DFT results

crystal  space group  functional  result
Rb2AgCrSe4  Fddd  r²SCAN+rVV10  mean Rb Bader volume 28.1 Å^3; mean Ag Bader volume 22.6 Å^3; mean Cr Bader volume 11.2 Å^3; mean Se Bader volume 37.0 Å^3
La<sub>2</sub>YHfN<sub>4</sub>  P2/m  r2SCAN meta-GGA  electric field gradient V<sub>zz</sub> at Y 4.62 ×10²¹ V/m²; Y quadrupolar asymmetry parameter η<sub>Q</sub> 0.55; electric field gradient V<sub>zz</sub> at Hf 9.11 ×10²¹ V/m²; Hf quadrupolar asymmetry parameter η<sub>Q</sub> 0.97; modulus of the hafnium nuclear quadrupole coupling e²Qq/h 743 MHz; highest zero-field quadrupole resonance frequency of the Hf nuclei 143 MHz